Q: What does r²SCAN+rVV10 with HSE06 band edges give for Se-site Br in 2H-molybdenum diselenide in P63/mmc (remark: this method missed its lab check on levels)?
A: The zero-phonon energy for hole capture at a centre of charge 0 is 1.05 eV, the E_rel (h⁺ capture at q = 0) is 0.10 eV, the average vibrational quantum for hole capture by a center of charge 0 is 26 meV, the Huang–Rhys factor (lower bound) for hole capture in the 0 charge state is 3.8, the classical NMP hole-capture barrier (initial charge state 0) is 2.24 eV and the emission FWHM at room temperature for hole capture in charge state 0 is 0.18 eV.

Task: estimate the r²SCAN with HSE06 band edges result for Ga-site W in beta-gallium oxide in C2/m (Wyckoff position 4i, 6-fold coordinated by O, average bond length 2.00 Å) (remark: an unsure finite-size correction).
Answer: ZPL position for electron capture by a center of charge +3 2.33 eV, relaxation energy E_rel (electron capture, initial charge +3) 0.97 eV, average phonon energy for electron capture in charge state +3 79 meV, lower bound on the Huang–Rhys factor S for electron capture in charge state +3 12.2, classical barrier for nonradiative electron capture in the +3 charge state 0.48 eV and emission bandwidth at room temperature for electron capture by a center of charge +3 0.68 eV

Q: What does DD-RSH-CAM give for Ge-site O in zinc blende GeSi (remark: a less sure level)?
A: The ZPL position for electron capture by a center of charge 0 is 0.51 eV.

Q: What does DD-RSH-CAM give for Al-site Zr in wurtzite aluminum nitride (remark: this method missed its lab check on levels)?
A: The zero-phonon energy for hole capture at a centre of charge 0 is 5.20 eV, the E_rel (h⁺ capture at q = 0) is 0.84 eV, the average vibrational quantum for hole capture by a center of charge 0 is 81 meV, the Huang–Rhys factor (lower bound) for hole capture in the 0 charge state is 10.3, the classical NMP hole-capture barrier (initial charge state 0) is 5.69 eV and the emission maximum assuming radiative hole capture by a center of charge 0 is 4.36 eV.

Task: estimate the r²SCAN with HSE06 band edges result for Pb-site Sr in orthorhombic lead zirconate (Wyckoff letter h, multiplicity 4, 8-fold coordinated by O, mean bond length 2.73 Å) (remark: may be too deep).
Answer: zero-phonon energy for hole capture at a centre of charge -2 3.46 eV, E_rel (h⁺ capture at q = -2) 0.70 eV, average vibrational quantum for hole capture by a center of charge -2 43 meV, classical NMP hole-capture barrier (initial charge state -2) 2.70 eV and emission FWHM at room temperature for hole capture in charge state -2 0.50 eV

Q: What does DD-RSH-CAM give for Mo-site Rh in 2H-molybdenum disulfide?
A: The ZPL position for electron capture by a center of charge 0 is 0.78 eV, the relaxation energy E_rel (electron capture, initial charge 0) is 0.12 eV, the average phonon energy for electron capture in charge state 0 is 23 meV, the lower bound on the Huang–Rhys factor S for electron capture in charge state 0 is 5.4, the classical barrier for nonradiative electron capture in the 0 charge state is 0.86 eV and the peak photon energy emitted if electron capture by the 0 charge state is radiative is 0.65 eV.

Q: What does HSE06 hybrid DFT give for Li on Si's site in Si2ON2 in Cmc21?
A: The ZPL position for electron capture by a center of charge -2 is 3.71 eV, the relaxation energy E_rel (electron capture, initial charge -2) is 1.12 eV, the average phonon energy for electron capture in charge state -2 is 101 meV, the lower bound on the Huang–Rhys factor S for electron capture in charge state -2 is 11.1, the classical barrier for nonradiative electron capture in the -2 charge state is 1.49 eV and the peak photon energy emitted if electron capture by the -2 charge state is radiative is 2.59 eV.

Q: What does DD-RSH-CAM give for Cd-site Ti in zinc blende cadmium sulfide in F-43m (remark: this method missed its lab check on levels)?
A: The ZPL position for electron capture by a center of charge +2 is 1.83 eV, the relaxation energy E_rel (electron capture, initial charge +2) is 0.60 eV, the average phonon energy for electron capture in charge state +2 is 40 meV, the lower bound on the Huang–Rhys factor S for electron capture in charge state +2 is 15.0, the classical barrier for nonradiative electron capture in the +2 charge state is 0.62 eV and the peak photon energy emitted if electron capture by the +2 charge state is radiative is 1.22 eV.

Q: What does r²SCAN with HSE06 band edges give for Ta on Al's site in zinc-blende AlP in F-43m?
A: The zero-phonon energy for hole capture at a centre of charge 0 is 1.38 eV, the E_rel (h⁺ capture at q = 0) is 0.17 eV, the average vibrational quantum for hole capture by a center of charge 0 is 46 meV, the Huang–Rhys factor (lower bound) for hole capture in the 0 charge state is 3.7, the classical NMP hole-capture barrier (initial charge state 0) is 2.14 eV and the emission FWHM at room temperature for hole capture in charge state 0 is 0.25 eV.

Q: What does r²SCAN+rVV10 with HSE06 band edges give for Se-site Br in cristobalite-like germanium diselenide in I-42d (remark: this method missed its lab check on levels)?
A: The zero-phonon energy for hole capture at a centre of charge -1 is 1.33 eV, the E_rel (h⁺ capture at q = -1) is 0.36 eV, the average vibrational quantum for hole capture by a center of charge -1 is 22 meV, the classical NMP hole-capture barrier (initial charge state -1) is 0.66 eV and the emission FWHM at room temperature for hole capture in charge state -1 is 0.33 eV.

Q: What does r²SCAN with HSE06 band edges give for Nb-site Ge in ferroelectric lithium niobate (remark: this method missed its lab check on levels)?
A: The ZPL position for electron capture by a center of charge 0 is 3.81 eV, the relaxation energy E_rel (electron capture, initial charge 0) is 1.20 eV, the average phonon energy for electron capture in charge state 0 is 59 meV, the lower bound on the Huang–Rhys factor S for electron capture in charge state 0 is 20.2, the classical barrier for nonradiative electron capture in the 0 charge state is 1.43 eV and the emission bandwidth at room temperature for electron capture by a center of charge 0 is 0.69 eV.

Q: What does HSE06 hybrid DFT give for Ga-site Pd in wurtzite gallium nitride?
A: The zero-phonon energy for hole capture at a centre of charge -1 is 2.06 eV, the E_rel (h⁺ capture at q = -1) is 0.54 eV, the average vibrational quantum for hole capture by a center of charge -1 is 59 meV, the Huang–Rhys factor (lower bound) for hole capture in the -1 charge state is 9.1, the classical NMP hole-capture barrier (initial charge state -1) is 1.08 eV and the emission maximum assuming radiative hole capture by a center of charge -1 is 1.52 eV.

Task: estimate the r²SCAN with HSE06 band edges result for C-site Re in 4H-silicon carbide (lattice site of multiplicity 2 and Wyckoff letter a, bonded to 4 Si, bond lengths averaging 1.89 Å).
Answer: zero-phonon energy for hole capture at a centre of charge 0 1.93 eV, E_rel (h⁺ capture at q = 0) 0.38 eV, average vibrational quantum for hole capture by a center of charge 0 70 meV, Huang–Rhys factor (lower bound) for hole capture in the 0 charge state 5.4, classical NMP hole-capture barrier (initial charge state 0) 1.60 eV and emission FWHM at room temperature for hole capture in charge state 0 0.41 eV

Task: estimate the HSE06 hybrid DFT result for Ce on Hf's site in monoclinic HfO2 in P21/c (remark: not checked against measurements).
Answer: zero-phonon energy for hole capture at a centre of charge -1 3.61 eV, E_rel (h⁺ capture at q = -1) 1.00 eV, average vibrational quantum for hole capture by a center of charge -1 78 meV, Huang–Rhys factor (lower bound) for hole capture in the -1 charge state 12.9, classical NMP hole-capture barrier (initial charge state -1) 1.71 eV and emission maximum assuming radiative hole capture by a center of charge -1 2.61 eV

Task: estimate the HSE06 hybrid DFT result for Zn-site Rh in indium gallium zinc oxide (ZnInGaO4) in R3m.
Answer: ZPL position for electron capture by a center of charge +2 1.85 eV, relaxation energy E_rel (electron capture, initial charge +2) 1.14 eV, average phonon energy for electron capture in charge state +2 73 meV, lower bound on the Huang–Rhys factor S for electron capture in charge state +2 15.5 and classical barrier for nonradiative electron capture in the +2 charge state 0.11 eV

Q: What does DD-RSH-CAM give for interstitial Ni in h-BN in P63/mmc (remark: a lower state may be missing; this method missed its lab check on levels)?
A: The ZPL position for electron capture by a center of charge +2 is 4.46 eV, the relaxation energy E_rel (electron capture, initial charge +2) is 0.60 eV, the average phonon energy for electron capture in charge state +2 is 117 meV, the lower bound on the Huang–Rhys factor S for electron capture in charge state +2 is 5.1, the classical barrier for nonradiative electron capture in the +2 charge state is 6.26 eV and the peak photon energy emitted if electron capture by the +2 charge state is radiative is 3.86 eV.

Task: estimate the HSE06 hybrid DFT result for Ga-site La in GaAl7N8 in Cm (ordered alloy).
Answer: ZPL position for electron capture by a center of charge +1 4.61 eV, relaxation energy E_rel (electron capture, initial charge +1) 0.75 eV, average phonon energy for electron capture in charge state +1 70 meV, lower bound on the Huang–Rhys factor S for electron capture in charge state +1 10.7, classical barrier for nonradiative electron capture in the +1 charge state 4.96 eV and peak photon energy emitted if electron capture by the +1 charge state is radiative 3.86 eV

Q: What does DD-RSH-CAM give for interstitial Si in GeAsSe in Pnna (remark: a lower state may be missing; the guest may have taken a host atom's site; this method missed its lab check on levels)?
A: The ZPL position for electron capture by a center of charge +1 is 1.31 eV, the relaxation energy E_rel (electron capture, initial charge +1) is 0.18 eV, the peak photon energy emitted if electron capture by the +1 charge state is radiative is 1.13 eV and the emission bandwidth at room temperature for electron capture by a center of charge +1 is 0.24 eV.

Q: What does HSE06 hybrid DFT give for Zr-site Mo in polar orthorhombic zirconia?
A: The ZPL position for electron capture by a center of charge +1 is 2.93 eV, the relaxation energy E_rel (electron capture, initial charge +1) is 1.01 eV, the average phonon energy for electron capture in charge state +1 is 78 meV, the lower bound on the Huang–Rhys factor S for electron capture in charge state +1 is 12.9, the classical barrier for nonradiative electron capture in the +1 charge state is 0.91 eV and the peak photon energy emitted if electron capture by the +1 charge state is radiative is 1.92 eV.

Q: What does DD-RSH-CAM give for Ti-site Mg in tetragonal lead titanate in P4mm (remark: may be too deep)?
A: The ZPL position for electron capture by a center of charge -1 is 3.24 eV, the relaxation energy E_rel (electron capture, initial charge -1) is 1.06 eV, the average phonon energy for electron capture in charge state -1 is 42 meV, the lower bound on the Huang–Rhys factor S for electron capture in charge state -1 is 25.5, the classical barrier for nonradiative electron capture in the -1 charge state is 1.11 eV and the peak photon energy emitted if electron capture by the -1 charge state is radiative is 2.17 eV.

Task: estimate the r²SCAN with HSE06 band edges result for Al-site C in Al7BN8 in Cm (alloy with ordered site occupancy, 4b crystallographic site with 4 adjacent nitrogen atoms, 1.90 Å away on average) (remark: this method missed its lab check on levels).
Answer: zero-phonon energy for hole capture at a centre of charge -1 3.08 eV, E_rel (h⁺ capture at q = -1) 1.66 eV, average vibrational quantum for hole capture by a center of charge -1 39 meV, Huang–Rhys factor (lower bound) for hole capture in the -1 charge state 42.0, classical NMP hole-capture barrier (initial charge state -1) 0.31 eV and emission FWHM at room temperature for hole capture in charge state -1 0.75 eV

Task: estimate the r²SCAN with HSE06 band edges result for the Fe interstitial in wurtzite zinc oxide (remark: a lower state may be missing; an unsure finite-size correction).
Answer: ZPL position for electron capture by a center of charge +3 1.47 eV and relaxation energy E_rel (electron capture, initial charge +3) 0.96 eV

Q: What does DD-RSH-CAM give for the As interstitial in ScAl7N8 in Cm (ordered alloy) (remark: a lower state may be missing; this method missed its lab check on levels)?
A: The ZPL position for electron capture by a center of charge +1 is 3.28 eV, the relaxation energy E_rel (electron capture, initial charge +1) is 0.74 eV, the average phonon energy for electron capture in charge state +1 is 85 meV, the lower bound on the Huang–Rhys factor S for electron capture in charge state +1 is 8.7, the classical barrier for nonradiative electron capture in the +1 charge state is 2.17 eV and the peak photon energy emitted if electron capture by the +1 charge state is radiative is 2.54 eV.

Task: estimate the DD-RSH-CAM result for the Fe interstitial in diamond-cubic germanium (remark: an unsure finite-size correction; a lower state may be missing; a charge may not be stable; this method missed its lab check on levels).
Answer: ZPL position for electron capture by a center of charge +2 0.45 eV, relaxation energy E_rel (electron capture, initial charge +2) 0.06 eV, average phonon energy for electron capture in charge state +2 22 meV, lower bound on the Huang–Rhys factor S for electron capture in charge state +2 2.6, classical barrier for nonradiative electron capture in the +2 charge state 0.64 eV and peak photon energy emitted if electron capture by the +2 charge state is radiative 0.39 eV

Q: What does r²SCAN+rVV10 with HSE06 band edges give for the B interstitial in In4AsP3 in P-43m (ordered alloy) (remark: a lower state may be missing)?
A: The ZPL position for electron capture by a center of charge +3 is 0.86 eV.

Q: What does DD-RSH-CAM give for Pb-site As in PZT 50/50 (Pb2ZrTiO6) in R3m (lattice site of multiplicity 3 and Wyckoff letter a, bonded to 9 O, bond lengths averaging 2.77 Å) (remark: this method missed its lab check on levels)?
A: The zero-phonon energy for hole capture at a centre of charge 0 is 3.24 eV, the E_rel (h⁺ capture at q = 0) is 0.84 eV, the average vibrational quantum for hole capture by a center of charge 0 is 81 meV, the Huang–Rhys factor (lower bound) for hole capture in the 0 charge state is 10.3, the classical NMP hole-capture barrier (initial charge state 0) is 1.73 eV and the emission maximum assuming radiative hole capture by a center of charge 0 is 2.40 eV.

Q: What does r²SCAN with HSE06 band edges + a polaron self-interaction correction give for Hf-site Y in HZO (HfZrO4) in Cmmm (remark: this method missed its lab check on levels)?
A: The ZPL position for electron capture by a center of charge 0 is 4.71 eV, the relaxation energy E_rel (electron capture, initial charge 0) is 1.26 eV, the average phonon energy for electron capture in charge state 0 is 51 meV, the lower bound on the Huang–Rhys factor S for electron capture in charge state 0 is 25.0, the classical barrier for nonradiative electron capture in the 0 charge state is 2.34 eV and the emission bandwidth at room temperature for electron capture by a center of charge 0 is 0.69 eV.

Q: What does HSE06 hybrid DFT give for the As interstitial in alpha-silicon nitride (remark: a lower state may be missing; this method missed its lab check on levels)?
A: The zero-phonon energy for hole capture at a centre of charge -1 is 3.41 eV, the E_rel (h⁺ capture at q = -1) is 1.12 eV, the average vibrational quantum for hole capture by a center of charge -1 is 67 meV, the Huang–Rhys factor (lower bound) for hole capture in the -1 charge state is 16.7, the classical NMP hole-capture barrier (initial charge state -1) is 1.16 eV and the emission maximum assuming radiative hole capture by a center of charge -1 is 2.28 eV.

Q: What does r²SCAN with HSE06 band edges give for Se-site B in zinc blende ZnSe?
A: The ZPL position for electron capture by a center of charge 0 is 1.33 eV, the relaxation energy E_rel (electron capture, initial charge 0) is 1.19 eV, the average phonon energy for electron capture in charge state 0 is 16 meV, the lower bound on the Huang–Rhys factor S for electron capture in charge state 0 is 75.6 and the classical barrier for nonradiative electron capture in the 0 charge state is 0.00 eV.

Task: estimate the DD-RSH-CAM result for Ti-site Pd in rutile titanium dioxide (remark: a charge may not be stable).
Answer: ZPL position for electron capture by a center of charge 0 2.06 eV, relaxation energy E_rel (electron capture, initial charge 0) 1.15 eV, average phonon energy for electron capture in charge state 0 81 meV, lower bound on the Huang–Rhys factor S for electron capture in charge state 0 14.2, classical barrier for nonradiative electron capture in the 0 charge state 0.18 eV and peak photon energy emitted if electron capture by the 0 charge state is radiative 0.91 eV

Task: estimate the DD-RSH-CAM result for Zn-site Ge in sphalerite zinc telluride.
Answer: ZPL position for electron capture by a center of charge +1 1.73 eV, relaxation energy E_rel (electron capture, initial charge +1) 0.36 eV, average phonon energy for electron capture in charge state +1 17 meV, lower bound on the Huang–Rhys factor S for electron capture in charge state +1 21.5, classical barrier for nonradiative electron capture in the +1 charge state 1.31 eV and peak photon energy emitted if electron capture by the +1 charge state is radiative 1.37 eV

Task: estimate the DD-RSH-CAM result for Se-site Ge in 2H-tungsten diselenide.
Answer: ZPL position for electron capture by a center of charge 0 1.01 eV, relaxation energy E_rel (electron capture, initial charge 0) 0.31 eV, average phonon energy for electron capture in charge state 0 21 meV, lower bound on the Huang–Rhys factor S for electron capture in charge state 0 14.6, classical barrier for nonradiative electron capture in the 0 charge state 0.39 eV and peak photon energy emitted if electron capture by the 0 charge state is radiative 0.70 eV